First-principles data

With r2SCAN+rVV10, we obtain for Fm-3m NaCl(100) on C2/m Sc2Si2O7(110) a work of separation of 0.484 J/m², a shortest distance across of 2.33 Å and an interface dipole of -0.476 eV.
With r2SCAN+rVV10, we obtain for rhombohedral KHoS₂(0001) with a rock-salt MgO(100) overlayer, coincidence cell 2 a work of separation of 0.160 J/m², a shortest distance across of 3.58 Å and an interface dipole of 0.0945 eV.
Calculations on cubic Si(110) with a tetragonal SnO₂(110) overlayer with r2SCAN+rVV10 yield a work of separation of 2.57 J/m², a shortest distance across of 1.69 Å and an interface dipole of 0.864 eV.
Calculations on Fm-3m BaO(100) on Pnma LaScO3(001) with r2SCAN+rVV10 yield a work of separation of 0.758 J/m², a shortest distance across of 2.36 Å and an interface dipole of -1.54 eV.
Calculations on orthorhombic OsP₂(101) with a cubic GaAs(100) overlayer with r2SCAN+rVV10 yield a work of separation of 1.85 J/m², a shortest distance across of 2.29 Å and an interface dipole of -0.659 eV.
Calculations on cubic V₃Ge(100) with a hexagonal AuSn(10-11) overlayer with r2SCAN+rVV10 yield a work of separation of 2.87 J/m², a shortest distance across of 2.58 Å and a contact potential of 0.884 eV.
With r2SCAN+rVV10, we obtain for cubic ZnS(110) with a cubic NaF(100) overlayer a work of separation of 0.264 J/m², a shortest distance across of 2.12 Å and an interface dipole of -1.80 eV.
Calculations on hexagonal BN(0001) with a cubic BaS(100) overlayer with r2SCAN+rVV10 yield a work of separation of 0.332 J/m², a shortest distance across of 3.49 Å and an interface dipole of 0.222 eV.